Ge40Se26S34 glass by DFT-r2SCAN (remark: a learned potential made the glass) => DC dielectric constant 11.510
amorphous Sn67Al33 oxide by DFT-r2SCAN (remark: a learned potential made the glass) => DC dielectric constant 13.473
Si0.65Al0.27La0.08O0.678N0.765 glass by DFT-r2SCAN (remark: a learned potential made the glass) => DC dielectric constant 9.071
Si62N38 glass (2.332 g/cm3) by DFT-r2SCAN (remark: a learned potential made the glass) => DC dielectric constant 11.505
45.5Al2O3·37.4CaO·17.1La2O3 glass by DFT-r2SCAN (remark: a learned potential made the glass) => DC dielectric constant 12.596
amorphous Ti47Si27Hf26 oxide by DFT-r2SCAN (remark: a learned potential made the glass) => DC dielectric constant 13.672
43.9Ta2O5·56.1MgO glass by DFT-r2SCAN (remark: a learned potential made the glass) => DC dielectric constant 16.155
80SnO2·20ZrO2 glass by DFT-r2SCAN (remark: a learned potential made the glass) => DC dielectric constant 15.442
69.5ZrO2·23.5HfO2·7Al2O3 glass by DFT-r2SCAN (remark: a learned potential made the glass) => DC dielectric constant 20.044
84.2SnO2·6In2O3·3.3Ga2O3·6.6ZnO glass by DFT-r2SCAN (remark: a learned potential made the glass) => DC dielectric constant 14.694
44.6SiO2·17.8B2O3·28CaO·9.6Al2O3 glass by DFT-r2SCAN (remark: a learned potential made the glass) => DC dielectric constant 6.207
74.2HfO2·25.8La2O3 glass by DFT-r2SCAN (remark: a learned potential made the glass) => DC dielectric constant 21.739